First-principles data

[RPBE on r2SCAN geometries] RuTi [No. 221], Be_Ru center (remark: not checked against measurements): solution energy (against bulk Be and bulk Ru) = 1.40 eV
[r2SCAN] zirconium diboride (ZrB2) [No. 191], Fe_Zr center (remark: not checked against measurements; may not be converged with the cell's size): solution energy (against bulk Fe and bulk Zr) = 3.98 eV
[RPBE on rescaled r2SCAN geometries] vanadium aluminum carbide (V2AlC) [No. 194], one B atom captured by the Al monovacancy, B with 6 V and 6 Al neighbors, incl. vacancy formation, μ_B from B2H6 with H2 released, μ_Al from pure Al (remark: not checked against measurements): solution energy (without zero-point energy) = 2.28 eV, solution energy (with zero-point energy from r2SCAN) = 1.88 eV
[r2SCAN] TiC [Fm-3m], interstitial P, most stable site, P takes a site of C and pushes that atom out, P next to 1 C and 6 Ti, host C displaced off the lattice sites, P taken from PH3 with release of H2 (remark: not checked against measurements; the lowest interstitial has a host atom off its site, which may take a high barrier to reach; in the undisturbed crystal it would dissolve less, bind to vacancies more strongly and perhaps move faster): solution energy (without zero-point energy) = 4.22 eV, solution energy (with zero-point energy) = 4.06 eV
[RPBE on r2SCAN geometries] AlMo3 [No. 223], Ti_Al center, chemical potentials bounded by the elemental phases or spontaneous vacancy formation, competing compounds not considered (remark: not checked against measurements): solution energy (Mo-rich, Ti from bulk Ti) = -0.10 eV, solution energy (Al-rich, Ti from bulk Ti) = 0.83 eV
[rev-vdW-DF2 on r2SCAN+rVV10 geometries] Si-rich hydrogenated amorphous silicon nitride (a-SiN:H, 13 at.% H, Si52N56H16 supercell), one H2 molecule, at the minimum-energy site of one simulation cell, centre 2.73 Å from the closest atom of the guest-free glass, closest contact H···H = 2.65 Å (remark: not checked against measurements; the glass is a bond-switching model): solution energy (from the free gas, negative if bound) = -0.16 eV
[r2SCAN+rVV10 on r2SCAN geometries] interstitial W atom in a-SiC:H with 42% H, charge state q = 0, lowest-energy site per supercell, averaged over supercells (remark: not checked against measurements; the glass is a bond-switching model): solution energy (against bulk W) = 3.12 eV, solution energy (against a free W atom) = -5.24 eV
[r2SCAN+rVV10 on r2SCAN geometries] extra Ge atom in PSG with P:Si = 1:8, +1 charge state, Fermi level at the middle of the gap, averaged over supercells using the most stable site in each (remark: not checked against measurements; the glass is a bond-switching model; the glass settled further in some cells): solution energy (against bulk Ge) = 2.38 eV, solution energy (against a free Ge atom) = -1.68 eV
[r2SCAN] titanium diboride (TiB2) [No. 191], Fe_B center, chemical potentials bounded by the elemental phases or spontaneous vacancy formation, competing compounds not considered (remark: not checked against measurements; may not be converged with the cell's size): solution energy (Ti-rich, Fe from bulk Fe) = 3.60 eV, solution energy (B-rich, Fe from bulk Fe) = 5.29 eV
[r2SCAN] AuAl2 [Fm-3m], W on Al's site (remark: not checked against measurements): solution energy (against bulk W and bulk Al) = 3.30 eV
[r2SCAN] Ni3Si [Pm-3m], Ca on Si's site, rich limits set by the pure elements or spontaneous vacancies, ignoring other compounds (remark: not checked against measurements): solution energy (Ni-rich, Ca from bulk Ca) = 1.63 eV, solution energy (Si-rich, Ca from bulk Ca) = 3.37 eV
[PBEsol on r2SCAN geometries] niobium disilicide (NbSi2) [No. 180], Co_Si center, chemical potentials bounded by the elemental phases or spontaneous vacancy formation, competing compounds not considered (remark: not checked against measurements): solution energy (Nb-rich, Co from bulk Co) = 0.60 eV, solution energy (Si-rich, Co from bulk Co) = 1.59 eV